Crystal	Space group	Functional	Spin splitting of the valence band [meV]	k-linear spin-splitting coefficient of the valence band [eV Å]	Spin splitting of the conduction band [meV]	Conduction-band spin-splitting constant α [eV Å]
NiK3H5	P4/mbm	r²SCAN + SOC	0.00	0.00	0.00	0.00